H-passivated Ge(001)-(2×1), reaction GeCl4(g) + H* → GeCl3* + HCl(g) (exchange with a surface group; the two bonds swap partners) at a surface Sn atom next to Ge, 2.56 nm² supercell
functional: ωB97M-V//r2SCAN+rVV10
remark: not checked against measurements
reaction energy with both reactants and products at infinite separation: -0.57 eV

reaction H2O2* → 2 OH* on Ir(111) precovered with 2.5 Me-amd per nm², 1.61 nm² cell, Me-amd: N,N'-dimethylacetamidinate
functional: r2SCAN+rVV10//rev-vdW-DF2
remark: not checked against measurements
reaction energy relative to isolated adsorbed species, without coadsorbate interactions: -2.46 eV

SiO$_{2}$ (amorphous, low density), reaction Si-O + NH3 → Si-NH2 + H-O of one molecule with one Si-O bond, at one 1.63 Å bond selected for low transition-state and product energies, attacked Si coordinated by 4 O, leaving O by 2 Si, Si–O–Si angle 160°
functional: r2SCAN on r2SCAN+rVV10 geometries
remark: the same calculation in r2SCAN+rVV10 missed its lab check on reaction energies; the glass is a bond-switching model
reaction energy relative to the gas-phase molecule and the pristine glass (negative = exothermic): 0.01 eV

the reaction SiI2OC(CH3)(CHC(CH3)(O))* → acac* + SiI2* on Co/Si-terminated CoSi2(110), acac: acetylacetonate
functional: r2SCAN+rVV10//rev-vdW-DF2
remark: not checked against measurements; an adsorbate has partly split
reaction energy relative to isolated adsorbed species, without coadsorbate interactions: 0.17 eV

a-Ta$_{2}$O$_{5}$ with 4.7 OH/nm², reaction O-H* + O-Ta(NMe2)4* → (O)2Ta(NMe2)3* + HNMe2 (later ligand exchange; following O-H* + Ta(NMe2)5 → O-Ta(NMe2)4* + HNMe2; the grafted Ta is bonded to one O and one OH of the surface), 1.27 nm² supercell
functional: rev-vdW-DF2//r2SCAN+rVV10
remark: not checked against measurements; one patch of a glass that a learned potential made
ΔE to the non-interacting products (reaction energy): 0.03 eV
reaction energy to separated products at the most favourable site found: -0.24 eV
ΔE$_{rxn}$ (adsorbed products, before desorption): -0.90 eV
product desorption energy: 0.93 eV

the reaction Mo(CH3NCH2)(N(CH3)2)3* → Mo(N(CH3)2)3* + CH3NCH2* on Mo/Si-terminated tetragonal MoSi2(110)
functional: optB88-vdW//rev-vdW-DF2
remark: this method puts whole depositions too far uphill
reaction energy relative to isolated adsorbed species, without coadsorbate interactions: -0.86 eV

reaction HCN* → CH* + N* on Si-terminated NbSi$_{2}$(10$\bar{1}$2) precovered with 2.0 N per nm², supercell area of 1.53 nm²
functional: optB88-vdW//rev-vdW-DF2
remark: not checked against measurements; the surface itself rearranges; the search may have missed a lower arrangement of the layer
reaction energy relative to isolated adsorbed species, without coadsorbate interactions: -0.76 eV

fluorinated (0001)-oriented alpha-phase Al$_{2}$O$_{3}$, fluorine areal density 15.3×10¹⁴ cm⁻², ligand transfer F* + BI3 → I* + BFI2, which hands I to a top Al atom (originally bonded to 3 O and 3 F), 1.37 nm² supercell
functional: ωB97M-V//r2SCAN+rVV10
remark: not checked against measurements; a surface atom is also pulled from its site
reaction energy from the separated reactants to the adsorbed products, before desorption: 1.49 eV

hydroxylated hexagonal La2O3(0001), with 10.0 OH per nm², reaction OH* + AcOH → OAc* + H2O (surface group's replacement), 1.20 nm² cell
functional: r2SCAN+rVV10
remark: not checked against measurements; the product isn't quite the equation's
reaction energy with both reactants and products at infinite separation: -0.81 eV
reaction energy from separated reactants to adsorbed products, before desorption: -1.28 eV
product desorption energy: 0.47 eV

CH$_{3}$CHCH(a) → CH$_{3}$CCH(a) + H(a) on the Al-terminated (100) face of NiAl
functional: RPBE//rev-vdW-DF2
remark: not checked against measurements
reaction energy relative to isolated adsorbed species, without coadsorbate interactions: -0.32 eV

reaction chd* → cyclo[CH2CHCHCHCHCH]* + H* on Si/Ti-terminated Ti5Si3(0001), chd: 1,3-cyclohexadiene
functional: r2SCAN+rVV10//rev-vdW-DF2
remark: not checked against measurements; run without spin, with rev-vdW-DF2's change with spin added; the program warned about an electronic state
reaction energy relative to isolated adsorbed species, without coadsorbate interactions: -1.07 eV

elementary step SiIN(C(CH$_{3}$)(NCH$_{3}$))(CH$_{3}$)* → I* + SiN(C(CH$_{3}$)(NCH$_{3}$))(CH$_{3}$)* on Ni/Si-terminated NiSi(010), axis setting b < a < c
functional: RPBE//rev-vdW-DF2
remark: not checked against measurements
reaction energy relative to isolated adsorbed species, without coadsorbate interactions: -0.54 eV

elementary step HCOOH* ⟶ CHOH* + O* on a Ru(10$\bar{1}$5) surface precovered with 4-isopropyltoluene at 0.6 nm⁻², 1.69 nm² cell, cymene: p-cymene
functional: optB88-vdW//rev-vdW-DF2
remark: not checked against measurements; an adsorbed state may be short-lived; the search may have missed a lower arrangement of the layer
reaction energy relative to isolated adsorbed species, without coadsorbate interactions: -0.63 eV

reaction cyclo[CH2CH2CH2CHCH2CH2CHCH]* → cod* + H* on Al/Cu-terminated θ-CuAl2(101), cod: 1,5-cyclooctadiene
functional: rev-vdW-DF2
remark: not checked against measurements
reaction energy relative to isolated adsorbed species, without coadsorbate interactions: 0.62 eV

porous organosilica glass (SiCOH) with Me/Si = 2/3 (simulation cell: Si$_{27}$C$_{18}$O$_{45}$H$_{54}$), reaction Si-O + CH3OH → Si-OCH3 + H-O of one molecule with one Si-O bond, one 1.63 Å bond chosen for a low-energy final state, first coordination shell 3 O + 1 C around the attacked Si and 2 Si around the leaving O, whose bond angle is 138°
functional: PBE0-D3(BJ) on r2SCAN+rVV10 geometries
remark: the same calculation in r2SCAN+rVV10 missed its lab check on reaction energies; the glass is a bond-switching model
reaction energy relative to the gas-phase molecule and the pristine glass (negative = exothermic): -0.45 eV

reaction Me-amd* → CH3CNCH3* + CH3N* on Al-terminated Ni2Al3(10-11), Me-amd: N,N'-dimethylacetamidinate
functional: rev-vdW-DF2
remark: not checked against measurements
reaction energy relative to isolated adsorbed species, without coadsorbate interactions: -0.53 eV

a-As$_{2}$Se$_{3}$, reaction As-As + H2 → As-H + H-As of one molecule with one As-As bond, averaged over 2 representative bonds
functional: r2SCAN on r2SCAN+rVV10 geometries
remark: the same calculation in r2SCAN+rVV10 missed its lab check on reaction energies; a learned potential made the glass; many such bonds gave no path
reaction energy relative to the gas-phase molecule and the pristine glass (negative = exothermic): 0.60 eV

TiO* → Ti* + O* on the N,Ti-terminated (100) face of TiN
functional: rev-vdW-DF2
remark: this method puts whole depositions too far uphill
reaction energy relative to isolated adsorbed species, without coadsorbate interactions: 2.18 eV

β-Si$_{3}$N$_{4}$(10$\bar{1}$0) surface with 4.5 NH$_{2}$ groups and 4.5 NH groups per nm², etch step (*N)3Si(NH2) + HF(g) + H2O(g) → (*N)2SiF(NH2) + *NH + H2O(g) (HF breaking the Si-N back bond, with H2O as the proton's relay), cell area 1.32 nm²
functional: HSE06-D3(BJ)//r2SCAN+rVV10
remark: not checked against measurements
E$_{rxn}$ (non-interacting products minus non-interacting reactants): -0.38 eV
reaction energy from separated reactants to separated products at the most favorable site found: -0.63 eV

HfHNF* → HfHF* + N* on the Hf/N-terminated HfN(100) surface
functional: rev-vdW-DF2
remark: this method puts whole depositions too far uphill
reaction energy relative to isolated adsorbed species, without coadsorbate interactions: 2.55 eV

LaF$_{3}$ (0001), ligand transfer F* + MoO2Cl2 → Cl* + MoO2FCl, which hands Cl to a top La atom (originally bonded to 9 F), 1.33 nm² supercell
functional: rev-vdW-DF2//r2SCAN+rVV10
remark: not checked against measurements; other bonds change too
ΔE$_{r}$ from the lowest-energy bound state found to the separated products: 1.14 eV

a-ZnSnO$_{3}$, reaction Zn-O + HCl → Zn-Cl + H-O of one molecule with one Zn-O bond, min. found across such bonds
functional: rev-vdW-DF2 on r2SCAN+rVV10 geometries
remark: the same calculation in r2SCAN+rVV10 missed its lab check on reaction energies; a learned potential made the glass; the search is unsure in glasses with a metal; includes a lasting rearrangement of the glass
reaction energy relative to the gas-phase molecule and the pristine glass (negative = exothermic): -0.16 eV

otherwise clean InP(111)A-2×2, reaction C2H5* + H* → C2H6(g) (recombinative desorption) at two bonded surface atoms (In-C2H5 and P-H), 1.80 nm² cell
functional: RPBE//r2SCAN+rVV10
remark: not checked against measurements
ΔE to the non-interacting products (reaction energy): -0.76 eV
ΔE$_{rxn}$ (adsorbed products, before desorption): -0.61 eV
product desorption energy: -0.15 eV

elementary step *Si$_{2}$H$_{6}$ → 2 *SiH$_{3}$ on Mo(110) in the presence of 1.7 preadsorbed (CH$_{3}$)$_{3}$CN species per nm², supercell area of 1.75 nm²
functional: optB88-vdW//rev-vdW-DF2
remark: not checked against measurements; an adsorbed state may be short-lived; only a state on top of the layer, and a chemisorbed one may have been missed; it may split as it lands
reaction energy relative to isolated adsorbed species, without coadsorbate interactions: -3.83 eV

diamond(001)-2×1, otherwise covered with H, reaction SiH3* → SiH2* + H* (decomposition of an adsorbed fragment; the group's H moves to a surface C atom that is bonded to its site) at the two atoms of one dimer (C-SiH3 and bare C), 1.01 nm² supercell
functional: ωB97M-V//r2SCAN+rVV10 with a CCSD(T) cluster correction
remark: not checked against measurements
reaction energy: -0.62 eV

a-La$_{2}$Hf$_{2}$O$_{7}$, reaction La-O + HF → La-F + H-O of one molecule with one La-O bond, averaged over 3 representative bonds
functional: r2SCAN on r2SCAN+rVV10 geometries
remark: the same calculation in r2SCAN+rVV10 missed its lab check on reaction energies; a learned potential made the glass; the search is unsure in glasses with a metal; at some sites the attacked bond doesn't fully break
reaction energy relative to the gas-phase molecule and the pristine glass (negative = exothermic): -0.68 eV

the reaction SiH3Cl* → SiH2Cl* + H* on Sc/Si-terminated ScSi(010) (axes c < a < b)
functional: rev-vdW-DF2
remark: not checked against measurements
reaction energy relative to isolated adsorbed species, without coadsorbate interactions: -0.59 eV

reaction Zr(CH3O)(MeCp)2* → Zr(MeCp)2* + CH3O* on Si-terminated ZrSi2(021) (axes c < a < b)
functional: RPBE//rev-vdW-DF2
remark: this method puts whole depositions too far uphill
reaction energy relative to isolated adsorbed species, without coadsorbate interactions: -0.56 eV

otherwise clean Si$_{0.5}$Ge$_{0.5}$(001)-(2×1) coherently strained to Si (−2.0% strain), reaction SbH* → Sb* + H* (decomposition of an adsorbed fragment; the group's H moves to a surface Si atom that is two bonds from its site) bridging the two atoms of one dimer (Si and Si), 2.36 nm² supercell
functional: rev-vdW-DF2//r2SCAN+rVV10
remark: not checked against measurements; one random arrangement of the alloy
reaction energy: -0.18 eV
ΔE$_{rxn}$, product at the best site found: -0.10 eV

clean AlN(0001)-(2×2) surface with Al adatoms, reaction SiH2Cl2(g) → SiH2Cl* + Cl* (dissociative adsorption; SiH2Cl goes to the Al rest atom and Cl to the Al adatom) at an adatom and the nearest rest atom (bare Al and bare Al), cell area 1.00 nm²
functional: HSE06-D3(BJ)//r2SCAN+rVV10
remark: not checked against measurements; other bonds change too; the product isn't quite the equation's
product energy relative to the isolated reactants: -3.80 eV

H-terminated Ge(110) (one H per surface Ge atom), etch step (*Ge)(*GeH)GeF2 → the surface without it + GeF2(g) (GeF2 leaving; once the site has reacted with 1 HF), cell area 1.36 nm²
functional: HSE06-D3(BJ)//r2SCAN+rVV10 with a ωB97M-V cluster correction
remark: not checked against measurements
ΔE to the adsorbed products, before desorption: 0.76 eV

reaction W(C6H6)* + O* → W(cyclo[CCHCHCHCHCH])* + OH* on W(110)
functional: optB88-vdW//rev-vdW-DF2
remark: this method puts whole depositions too far uphill; an adsorbate's ring lies on the surface, and has nearly left its metal
reaction energy relative to isolated adsorbed species, without coadsorbate interactions: 0.74 eV